Computed values

1. ordered Ba2AsCl0.2Br0.8 (R-3m): PET-OMat-S (machine-learned potential) volume 40 Å³/atom
2. Co2NiGaN (P4/mmm): r2SCAN meta-GGA density of states within about 0.2 eV of the Fermi level 0.482 states/eV per atom, spin polarisation near the Fermi level -51.73 %, largest spin moment on one atom 1.003 μB
3. Ge1 N3 O2 Y3 (Fmm2), biaxial ε∥ = +0.75%, (001) plane: r2SCAN meta-GGA lattice constant a 9.191 Å, lattice constant b 11.17 Å, lattice constant c 8.925 Å, density 5.994 g/cm³, mean distance to the nearest neighbour 2.055 Å, shortest distance from Y to its first shell of neighbours 2.224 Å
4. titanium disulfide (TiS2) (P-3m1): optB88-vdW density of states within about 0.2 eV of the Fermi level 0.126 states/eV per atom
5. ordered YGa0.5Al0.5O3 (R3): GGA-PBEsol volume 12 Å³/atom
6. Cu1 Mg1 P1 (Pnma), biaxial ε∥ = +2%, (100) plane: SevenNet-l3i5 (machine-learned potential) energy relative to the unstrained cell 6.116 meV/atom, mean in-plane stress, positive in tension 3.174 GPa
7. Cd6 Se5 Te1 (Cm), biaxial ε∥ = +0.8%, (100) plane: GGA-PBEsol electron effective mass 0.06 m_e
8. C1 Ga4 (P-43m): rev-vdW-DF2 density of states within about 0.2 eV of the Fermi level 0.327 states/eV per atom
9. Co1 Cu3 Sb2 (P4mm): MACE-MPA-0 (machine-learned potential) formation energy 0.1 eV/atom
10. ZrTaCSi (R3m): r2SCAN meta-GGA volume 15 Å³/atom
11. Al6 S2 Se1 Te3, 2D slab: HSE06@PBE (remark: doubtful) ionization potential 5.9 eV
12. Cl6 La1 Y1 (P-6), biaxial ε∥ = +3%, (0001) plane: r2SCAN meta-GGA energy relative to the unstrained cell 3.645 meV/atom, mean in-plane stress, positive in tension 0.856 GPa
13. Mo1 Si3 V3 W2 (I4mm): PET-MAD-S 1.6 (machine-learned potential) (remark: without LO-TO splitting) highest zone-center phonon 378 cm-1
14. Mo2 W1 (Fmmm), biaxial ε∥ = +1%, (100) plane: CHGNet 0.3.0 (machine-learned potential) energy relative to the unstrained cell 3.000 meV/atom, mean in-plane stress, positive in tension 2.848 GPa
15. Fe2 Ir1 Pd1 (P4/mmm): revPBE (remark: doubtful: the average over energy may be far from the value at the Fermi level itself, and can even change the other way) density of states within about 0.4 eV of the Fermi level 0.763 states/eV per atom
16. PbSb2O6-type SrSb2O6 (P-31m): GGA-PBEsol lowest optical phonon at the zone centre (negative if imaginary) 125.1 cm⁻¹, mean electronic relative permittivity 3.479, long-wavelength refractive index (mean over directions) 1.865, birefringence (extraordinary less ordinary index) -0.182
17. molybdenum ditelluride (MoTe2), 2D slab: DFT-LDA electron affinity 3.9 eV
18. Al1 Bi1 O3 (R3m): WC hole mass (harmonic mean over directions) 2.164 m_e
19. Nb2WMo3 (Cmm2), -3% biaxial strain in the (001) plane: GGA-PBE lattice constant a 3.109 Å, lattice constant b 4.409 Å, lattice constant c 14.01 Å, density 11.37 g/cm³, mean distance to the nearest neighbour 2.698 Å, shortest distance from W to its first shell of neighbours 2.698 Å
20. Ca2 In1 O6 Sb1 (P4/mmm): GGA-PBEsol (remark: doubtful: the gap is so narrow that the bands may be inverted) hole mass (harmonic mean over directions) 0.614 m_e
21. Hf1 Si4 Ta1 Ti2 (Pmmm), P = 8 GPa: MACE-MPA-0 (machine-learned potential) volume 15 Å³/atom
22. Cd1 K1 Sb1 (P4/nmm), +1.5% uniaxial deformation along [110]: r2SCAN meta-GGA (remark: doubtful) lowest optical phonon at the zone centre (negative if imaginary) 24.03 cm⁻¹
23. In2GaAlS6 (R3): PBE+D3 electron effective mass 0.10 m_e
24. GeSe, sheet, +1% biaxial strain in its plane: PW91 (remark: without LO-TO splitting) highest zone-center phonon 225 cm-1